A substitutional Na atom (NaCr) (12-fold site) in Cr (chromium) (Pm-3n) (1 in 32) was studied in DFT-PBEsol, where its substitution energy equals 5.17 eV.
A Mg-on-Pd substitution (MgPd) in pyrite-type palladium diselenide (1 in 8) was studied in DFT (LDA) (remark: doubtful: it includes the strain energy of another functional's geometry), where its substitution energy equals -1.28 eV.
Within r2SCAN+SOC, an Al-on-Si substitution (AlSi) in SrRh2SiGe (Cmme) (1 in 6) (remark: doubtful: it includes the strain energy of another functional's geometry) is found to have a substitution energy of 0.29 eV.
Within DFT-HSE06, a Si-on-Se substitution (SiSe) in stannite CZTSe (1 in 16) (remark: doubtful: it includes the strain energy of another functional's geometry) is found to have a substitution energy of 3.17 eV.
Within DFT (LDA), an Au-on-Zn substitution (AuZn) (site 2 of 2) in magnesium tin zinc oxide MgSnZn2O4 (Cm) (1 in 8) (remark: doubtful: it includes the strain energy of another functional's geometry) is found to have a substitution energy of 3.68 eV.
A Lu-on-La substitution (LuLa) in lanthanum yttrium aluminum oxide LaY2AlO6 (Pmn2_1) (1 in 4) was studied in rMS-RPBEl (remark: doubtful: it includes the strain energy of another functional's geometry), where its substitution energy equals -0.27 eV.
A Ga-on-Ir substitution (GaIr) (site 1 of 2) in Nb-Ir compound NbIr (Pmma) (1 in 12) was studied in DFT-HSE06, where its substitution energy equals 0.54 eV.
A Nb-on-vanadium substitution (Nb_{V}) in V-Mo compound VMo7 (R-3m) (1 in 4) was studied in DFT-HSE06 (remark: doubtful: it includes the strain energy of another functional's geometry), where its substitution energy equals 0.13 eV.
Within PET-OMat-S (machine-learned potential), Fe substituting for Al (site 4 of 5) in Pt3NiAl5 (P3m1) (1 in 20) is found to have a substitution energy of 2.06 eV.
Within r2SCAN+rVV10, a Pd-on-Cu substitution (PdCu) in La-Cu-Bi compound La5CuBi3 (P6_3/mcm) (1 in 4) is found to have a substitution energy of -1.43 eV.
Au substituting for Al in MnAl (P4/mmm) (1 in 16) was studied in SOGGA (remark: doubtful: it includes the strain energy of another functional's geometry), where its substitution energy equals 0.80 eV.
A Mn-on-Mg substitution (MnMg) in Mg-Cu compound MgCu2 (P6_3/mmc) (1 in 12) was studied in r2SCAN+rVV10, where its substitution energy equals 0.33 eV.